DFT results

r2SCAN predicts that Ni in an interstitial position (Ni_i) in iron boride Fe5B2 (space group Cmmm) has a change in the cell's net magnetic moment due to a single nickel interstitial of -0.17 μB.